GaC4N2H4Cl3 (C2/c, monoclinic) was studied in r2SCAN+rVV10, where its mean vibrational wavenumber of the Ga sublattice equals 193 cm-1, its mean vibrational wavenumber of the C sublattice equals 860 cm-1, its mean vibrational wavenumber of the N sublattice equals 747 cm-1, its mean vibrational wavenumber of the H sublattice equals 1683 cm-1 and its mean vibrational wavenumber of the Cl sublattice equals 171 cm-1.